| crystal | space group | system | functional | electronic relative permittivity εel provided to AMSET |
|---|---|---|---|---|
| CdSb2O4 | P4_2/mbc, #135 | temperature: 900, bands: hse06, carriers: holes, doping: 19 | perturbation theory (r2SCAN) | 4.1 |
| HgCd2SeS2 | Cmc2_1, #36 | - | perturbation theory (r2SCAN) | 6.8 |
| InAsSe | Pnma | - | perturbation theory (r2SCAN) | 9.5 |
| ScSiTe3 | R-3, #148 | temperature: 600, bands: hse06, carriers: electrons, doping: 19 | perturbation theory (r2SCAN) | 9.4 |
| quaternary Heusler TiFeCoAl | - | temperature: 300, bands: hse06, carriers: holes, doping: 19 | perturbation theory (r2SCAN) | 35.6 |
| HgAsP | C2221 | temperature: 600, bands: hse06, carriers: holes, doping: 19 | perturbation theory (r2SCAN) | 14.3 |
| Se5S | C2/c, #15 | temperature: 600, bands: hse06, carriers: electrons, doping: 19 | perturbation theory (r2SCAN) | 8.2 |
| Ag3Cu3P2S8 | P1, #1 | - | perturbation theory (r2SCAN) | 7.5 |